First-principles data

one added water molecule (whole or as two hydroxyls) in amorphous In-Ga-Zn oxide (In:Ga:Zn = 4:2:3), at a site beside a void where it rests at charge 0 as two hydroxyls, with O bonded to Zn at 2.12 Å, In at 2.18 Å, In at 2.21 Å, and O bonded to In at 2.19 Å, In at 2.25 Å, In at 2.43 Å / HSE06 (relaxed in HSE06) (remark: a learned potential made the glass; not checked against measurements, and a related check on crystals missed; one site in one model) / energy as two hydroxyls less that as the whole molecule -0.73 eV